Simulation summary

With CHGNet 0.3.0 (machine-learned potential), we obtain for CaCdNi₄O₈ in F4̄3m a single-crystal elastic constant C11 of -0.05 GPa, a single-crystal elastic constant C12 of 158.9 GPa and a single-crystal elastic constant C44 of 31.53 GPa.
Calculations on Ga₂Al₂NSb₃ in P4̄m2 with DFT (PBEsol) yield a ΔE_f of 0.11 eV atom⁻¹.
Calculations on Cd₂SSe in P3m1 (+2.25% biaxial strain in the (11-20) plane, other dimensions held) with DFT (PBEsol) (remark: doubtful) yield a strain energy E_s of 9.353 meV atom⁻¹.
With DFT (PBEsol), we obtain for HfTaMoSi₆ in P2 a near-Fermi-level density of states (DOS, window half-width ≈ 0.2 eV) of 0.287 states/eV per atom.
Calculations on ZrNbN2 in P-6m2 with DFT (PBE) (remark: doubtful) yield a ΔE_f of -1.41 eV atom⁻¹.
With MACE-MPA-0 (machine-learned potential), we obtain for Pt₄SiGe in P6̄m2 a lowest optical-branch frequency at the BZ center (negative for an imaginary mode) of -161.5 cm⁻¹.
With DFT (PBEsol), we obtain for Mg3ZrHf2O9 in P4/mmm a calculated bandgap energy of 0.75 eV.
With DFT (PBEsol), we obtain for 15R-SiC in R3m (+1.2% biaxial strain in the (0001) plane) a hole effective mass (harmonic mean over directions) of 0.529 m_0, a strain energy E_s of 5.348 meV atom⁻¹ and a ⟨σ_∥⟩ (tension positive) of 6.814 GPa. In experiments on unstrained SiC (α, P63mc), the hole mass is 1 m_e (weighted average).